{"compound": "tetragonal Ni2KSe2(101) surface", "space_group": "I4/mmm", "system": "thickness t = 7.4 Å", "method": "DFT-r2SCAN", "mean distance to the nearest neighbour [Å]": 2.484, "distance between the film's outermost nuclei [Å]": 6.253, "shortest distance between two atoms [Å]": 2.240}
{"compound": "tetragonal Ta4N5(001) surface", "space_group": "I4/m", "system": "thickness t = 8.6 Å", "method": "DFT-PBE", "mean distance to the nearest neighbour [Å]": 2.072, "distance between the film's outermost nuclei [Å]": 6.869, "shortest distance between two atoms [Å]": 2.040}